Computed values

CoSi (P213), disorder due to antisite defects, long-range order parameter 0.50, where 1 is ordered and 0 random, begun with parallel moments; PBEsol (remark: the lattice partly rebuilt itself on relaxing; a cell changed shape, which a film might not allow; not fully relaxed); rms displacement u_rms of atoms from their lattice sites 0.71 Å; largest principal strain against the perfect crystal at equal volume (in any cell, uncertain by up to 2 points) 6.1 %
Al3Nb (I4/mmm), randomly placed Nb atoms on Al sites, D022 structure, 6.2 per 100 lattice sites, or 8% of the Al sites; PBEsol; rms displacement u_rms of atoms from their lattice sites 0.06 Å; largest principal strain against the perfect crystal at equal volume (in any cell, uncertain by up to 2 points) 0.9 %
CuAl2 (I4/mcm), disorder due to antisite defects, S_LRO = -0.01, versus 1 for the ordered crystal and 0 for random site occupancy; PBEsol (remark: the lattice partly rebuilt itself on relaxing; a cell changed shape, which a film might not allow); rms displacement u_rms of atoms from their lattice sites 1.09 Å; largest principal strain against the perfect crystal at equal volume (in any cell, uncertain by up to 2 points) 7.6 %
Cu (Fm-3m), randomly distributed Si_Cu substitutional defects, N_defects/N_sites = 5.8/100; PBEsol; rms displacement u_rms of atoms from their lattice sites 0.03 Å; largest principal strain against the perfect crystal at equal volume (in any cell, uncertain by up to 2 points) 0.2 %